Within PBEsol + non-self-consistent spin-orbit coupling on rescaled r²SCAN geometries, a free-standing 1.16 nm thick (100) film of Ir (Fm-3m) (6 atomic layers, with 6.7 O atoms/nm² adsorbed in an ordered layer on the top face) is found to have an electronic density of states D(EF) per atom of the conducting material of 1.08 states/(eV atom).
the 180° domain wall on (100) in tetragonal KNbO3 (at -1% biaxial strain across the polar axis) was studied in r²SCAN+rVV10 (remark: not checked against measurements; the path didn't fully converge), where its Peierls barrier of the domain wall per unit area equals 93.1 mJ/m².
the gas-phase reaction MoF3(OH)2 → MoF2(OH)2 + F was studied in a collision-limit estimate on ωB97M(2)//PBE0-D3(BJ) (remark: not checked against measurements), where its log10 of the upper-bound first-order rate constant (s⁻¹) in the high-pressure limit at 200 °C equals -30.0, its log10 of the upper-bound first-order rate constant (s⁻¹) in the high-pressure limit at 300 °C equals -21.7 and its log10 of the upper-bound first-order rate constant (s⁻¹) in the high-pressure limit at 400 °C equals -15.9.
Within r²SCAN-D4/SMD//B3LYP-D4, the reaction of HF₂⁻ with Ge(GeH₃)(OH)₂-H (a germanium cluster model) in water that breaks the Ge–H bond (3 additional explicit water molecules, 1 M etchant, associative mechanism) (remark: this method missed its lab check) is found to have a ΔG(separated reactants → reactant complex) at 25 °C of 13.6 kJ mol⁻¹, a ΔG_TS1 relative to the sum of the isolated reactants (Ge–F bond making, T = 25 °C) of 43.7 kJ mol⁻¹, a G(adduct intermediate) − G(separated reactants) at 25 °C of 37.7 kJ mol⁻¹, a ΔG(TS2, Ge–H cleavage + H transfer) vs. separated reactants at 25 °C of 91.7 kJ mol⁻¹ and a ΔG of the product complex vs. separated reactants (25 °C) of -15.4 kJ mol⁻¹.
the surface reaction cyclo[CCHCHCHCH](a) → CHCHCHCCH(a) on the Ru(10-11) facet was studied in RPBE//rev-vdW-DF2, where its activation energy from the adsorbed reactant equals 0.47 eV.
Within harmonic transition-state theory on rev-vdW-DF2, the reaction SiC* → C* + Si* on Si-terminated C54-TiSi2(111) (remark: this method missed its lab check on barriers; the surface itself rearranges) is found to have a log10(k_rev/s⁻¹) at 300 °C, per site at unit coverages of 7.2.
nitrogen substituting for oxygen in amorphous indium gallium zinc oxide (In:Ga:Zn = 1:1:4) (O site, d(O–Zn) = 1.87, 1.92, 1.93 Å and d(O–In) = 2.24 Å in the defect-free cell) was studied in HSE06 (remark: a learned potential made the glass; not checked against measurements, and a related check on crystals missed; a single hole may be bound too weakly; one site in one model), where its (0/+) CTL below the CBM equals 0.58 eV, its (-/0) CTL below the CBM equals 0.67 eV, its (0/+) CTL above the VBM equals 1.75 eV and its (-/0) CTL above the VBM equals 1.66 eV.
The band of the umbrella of GeH3 bonded to Ge (2 modes per cell) at the reacting site after the step Ge2H6(g) → GeH3* + GeH3* (at the two atoms of one dimer (bare Ge and bare Ge)) on H/Si(001)-(2×1) (fully covered apart from the reacting sites) (2.4 nm² supercell) was studied in r²SCAN+rVV10 (remark: the product may have lower forms), where its harmonic wave number of the lowest-energy mode in the band equals 757 cm⁻¹, its ν̃_harm of the band's highest-wavenumber component equals 776 cm⁻¹, its ν̃_harm (E ⊥ surface) equals 775 cm⁻¹ and its harmonic wavenumber for an electric field parallel to the surface equals 758 cm⁻¹.
Within a collision-limit estimate on r²SCAN-D4//PBE0-D3(BJ) with Lindemann falloff, the gas-phase reaction CH3CHCO → CH3CH + CO (remark: not checked against measurements; the products need a change of spin) is found to have a log₁₀ kub (s⁻¹), upper bound at T = 300 °C and p(N₂) = 100 Pa of -11.4.
An O atom (bonded to 4 In at 2.10 to 2.23 Å) (the higher in coupling of 2 such) in In₂O₃ (amorphous) (undefected host, quenched structure no. 2) was studied in r²SCAN with semicore states (remark: such values missed their lab check; a learned potential made the glass), where its ¹⁷O NMR quadrupolar coupling parameter C_Q equals 2.30 MHz.
The Mn_{Hf} defect in m-hafnium oxide (charge -2, spin 5/2, about C1 symmetry, nucleus: O with 2 Hf at 1.96 to 2.05 Å and 1 Mn at 2.09 Å, 2.09 Å from the atom with the most spin) was studied in HSE06, where its p contribution to the site's PAW-sphere spin magnetisation equals 0.023 electrons.
Within RPBE//rev-vdW-DF2, the reaction MoCp(CO)(NO)* → MoCp(CO)* + NO* on Mo(111) (remark: this method puts whole depositions too far uphill) is found to have a reaction energy at infinite separation of the adsorbed species of 0.21 eV.
The Au_{Zn} defect in zinc oxide (orientationally averaged, 1×10²⁰ cm⁻³ defects in the -1 charge state, Au displaced from the lattice site on relaxation, without phonon–carrier scattering) was studied in PBEsol (partly with r²SCAN force constants) + T-matrix and Boltzmann transport (remark: the same calculation in r2SCAN missed its lab check on dopants that give free carriers), where its lattice thermal conductivity at room temperature with defect scattering from the mass difference only equals 29.5 W m⁻¹ K⁻¹.
Within optB88-vdW//rev-vdW-DF2, the reaction NH* → H* + N* on Mo/N-terminated β-Mo2N(001) (remark: the same calculation in rev-vdW-DF2 missed its lab check) is found to have an activation energy from the adsorbed reactant of 1.12 eV.
self-trapped holes (a peroxide at charge +2) in amorphous InGaZnO4 of low density (5.24 g/cm³) (on atoms within a few Å of an O site at the top of the valence band, originally bonded to Zn at 1.83 Å, Zn at 1.90 Å, In at 2.11 Å) was studied in r²SCAN (remark: a learned potential made the glass; not checked against measurements, and a related check on crystals missed; one site in one model; the holes would rather be in the valence band), where its (0/2+) CTL below the CBM equals 1.93 eV and its (0/2+) CTL above the VBM equals -0.53 eV.
An O vacancy (charge +1; the missing O was bonded to 4 Zn; nearest metals Zn at 1.8 Å, Zn at 2.3 Å, Zn at 2.5 Å, Zn at 2.7 Å and Zn at 3.1 Å) in amorphous Ga-Zn oxide (Ga:Zn = 1:5) was studied in r²SCAN (remark: not checked against measurements; a learned potential made the glass; it may ionize in a larger cell; this form is never the stable one in HSE06), where its root-mean-square width of the entire electron spin resonance spectrum arising from indium, gallium and hydrogen hyperfine interactions equals 4.5 mT, its standard deviation of the full EPR spectrum due to In, Ga and H hyperfine splittings excluding the largest-contributing nucleus equals 2.5 mT and its spin-density participation ratio normalised to a cell of about 150 atoms equals 0.056.